CuAsSe2 in Pna21; r2SCAN meta-GGA; r²SCAN bandgap excluding SOC 0.24 eV
triclinic BaGaB4O8(OH)·H2O in P-1; r2SCAN meta-GGA; r²SCAN bandgap excluding SOC 5.68 eV